Calculated properties

LAK on r2SCAN geometries gives a Zn atom (bonded to 4 O; 2.86 Å from the defect) at interstitial H (charge -1; as H on metal; nearest metals Ga at 1.7 Å, Ga at 2.0 Å, Zn at 2.9 Å, Ga at 2.9 Å and Ga at 3.4 Å) in low-density amorphous InGaZnO4 (5.53 g/cm³) (remark: such values missed their lab check; a learned potential made the glass; usually not the lowest form at this charge; includes a lasting rearrangement of the glass; the sign means little, as η is near 1) a quadrupole coupling C_Q of ⁶⁷Zn of 12.3 MHz.